crystal & space group & case & functional & remark & result \\
\hline
substitutional Mn_Sc at the coincidence boundary between Al$_{3}$Sc (111) and two graphene sheets & - & 1 solute atom/0.87 nm², supercell matching 3:16 surface cells, rotation θ = 30°, ε(graphene) = 1.8%, 1.8% & r2SCAN+rVV10 & the same calculation in r2SCAN missed its lab check; an idealized interface, with no sites tried inside the graphene & solute-induced change in the work of separation per solute atom in the Rice-Wang model, solute on the Al$_{3}$Sc side after fracture (negative = embrittling) 0.00 eV; change in work of separation per unit area, solute on the Al$_{3}$Sc fracture surface 0.00 J/m^2 \\
α-quartz SiO$_{2}$(0001) surface with 9.7 geminal silanols/nm² & - & band of the symmetric Hf-Cl stretch of Cl bonded to Hf (one mode per cell) at the reacting site after the step O-H* + HfCl4 → O-HfCl3* + HCl, cell area 1.4 nm² & rev-vdW-DF2 & not checked against measurements; the product may have lower forms; less sure, as it couples to atoms that were held & infrared intensity per cell for polarization perpendicular to the surface 7.3 km/mol \\
Al(CH$_{3}$)$_{2}$Cl* + ZrI$_{4}$* → Al(CH$_{3}$)$_{2}$ClI* + ZrI$_{3}$* over Al-terminated ZrAl$_{3}$(110) in the D0_23 structure & - & - & rev-vdW-DF2 & this method puts whole depositions too far uphill & reaction energy relative to isolated adsorbed species, without coadsorbate interactions 0.66 eV \\
substitution of C$_{3}$H$_{3}$N$_{2}$⁻ for H$_{2}$O in aqueous [Rh(H$_{2}$O)$_{6}$]³⁺ to form [Rh(C$_{3}$H$_{4}$N$_{2}$)(OH)(H$_{2}$O)$_{4}$]²⁺ & - & ligand, in any protonation state: imidazole & ωB97M-V/SMD//B3LYP-D4 with 12 explicit outer waters plus a DLPNO-CCSD(T) correction found without them & the same calculation in ωB97M-V/SMD missed its lab check; the method's mean absolute error on like measurements is 2.3 log units & log10 of the complex formation constant at 25 °C 26.3 \\
H-substituted RhAl(110) (one Al replaced in the terminating Al/Rh plane) & - & H sitting off-center within the vacancy, E$_{f}$ of the vacancy included & BEEF-vdW on rescaled rev-vdW-DF2 geometries & the same calculation in rev-vdW-DF2 missed its lab check on pure metals & E$_{subst}$(H_Al) relative to ½ H$_{2}$(g) and Al(s) 2.38 eV; impurity segregation energy, E(this site) − E(same site type 4.3 Å deep) -0.55 eV \\
gaseous Co(CO)2(NO)(py) & - & name: dicarbonyl(nitrosyl)(pyridine)cobalt & G0W0@ωB97X-D3(BJ)//ωB97X-D3(BJ) & not checked against measurements; spin-contaminated & binding energy of occupied level 1, counted from the highest, with levels of like energy grouped 7.2 eV; binding energy of occupied level 2, counted from the highest, with levels of like energy grouped 7.4 eV; binding energy of occupied level 3, counted from the highest, with levels of like energy grouped 8.0 eV; binding energy of occupied level 4, counted from the highest, with levels of like energy grouped 8.3 eV; binding energy of occupied level 5, counted from the highest, with levels of like energy grouped 9.1 eV; binding energy of occupied level 6, counted from the highest, with levels of like energy grouped 10.4 eV \\
an antiparallel bilayer of H-WTe2 on GaS in AbbA CbC stacking & - & sites lettered from the bottom, anions in capitals, strained to a common lattice & HSE06-D3(BJ) on r2SCAN+rVV10 geometries & not checked against measurements & ΔV (top vacuum − bottom vacuum) -29.3 mV \\
gaseous Mg(NHMe)(NEtMe) & - & name: (ethylmethylamido)(methylamido)magnesium & binary-encounter-Bethe (BEB) theory on Hartree-Fock orbitals with an ωB97M-V threshold & not checked against measurements & E(σ$_{max}$) for electron-impact ionization 72 eV \\
C & Fd$\bar{3}$m, no. 227 & $\mathrm{N_{C}}$-$\mathrm{N_{C}}$ associate, charge +1, spin 1/2, about D3d symmetry, nucleus: C with 4 C at 1.53 to 1.54 Å, 2.37 Å from the atom with the most spin, mean of 6 alike & HSE & - & principal ¹³C hyperfine coupling constant of smallest magnitude 10.2 MHz; intermediate-magnitude principal value of the ¹³C hyperfine tensor 10.5 MHz; ¹³C hyperfine tensor eigenvalue with the largest absolute value 17.0 MHz; core polarisation term of the ¹³C isotropic HFCC -1.72 MHz \\
slab of Pca2_1 HfO$_{2}$(001) in contact on both sides with the Si face of short-circuited MoSi$_{2}$(001) electrodes & - & 8 cation planes thick, tetragonal MoSi2 strained to fit the film, abrupt single-domain model, polarization counted from cubic fluorite, polarized from bottom to top, with one O moved from the film's outermost layer into the electrode at the top interface, one per 52 Å², neutral cell, planes counted from the interface that the polarization points away from & r2SCAN+rVV10 & not checked against measurements & DOS at the Fermi level in cation layer 1 0.096 per eV per cation; DOS at the Fermi level in cation layer 2 0.0036 per eV per cation; DOS at the Fermi level in cation layer 3 0.00026 per eV per cation; DOS at the Fermi level in cation layer 4 2.3e-05 per eV per cation; DOS at the Fermi level in cation layer 5 3.9e-05 per eV per cation; DOS at the Fermi level in cation layer 6 0.00057 per eV per cation \\
amorphous indium-gallium oxide (1:2 In:Ga) & - & O atom (bonded to 1 In and 2 Ga; 3.63 Å from the defect) at interstitial H (charge +1; as a hydroxyl; nearest metals Ga at 2.4 Å, Ga at 2.5 Å, In at 3.0 Å, Ga at 3.2 Å and Ga at 3.3 Å) & r²SCAN & not checked against measurements; a learned potential made the glass; includes a lasting rearrangement of the glass; without the cell's charged background, about 0.2 eV higher per unit of positive charge; with the core hole its sign may differ & initial-state O 1s core-level shift (CLS) from the mean O binding energy in the defect-free film 0.32 eV; O 1s binding energy shift in the initial-state approximation, relative to the same atom without the defect 0.33 eV \\
3C-CSi & - & $\mathrm{B_{C}}$-$\mathrm{B_{Si}}$ associate, 3C polytype, charge +1, spin 1/2, about Cs symmetry, nucleus: C with 4 Si at 1.88 to 1.91 Å, 2.96 Å from the atom with the most spin, mean of 2 alike & DD-PBE0 on HSE06 geometries & probably depends on the cell's size & isotropic ¹³C hyperfine coupling constant 4.99 MHz; ¹³C anisotropic hyperfine parameter b (A∥ = a + 2b) 4.08 MHz; spin density integrated over the atom's Voronoi cell 0.036 electrons \\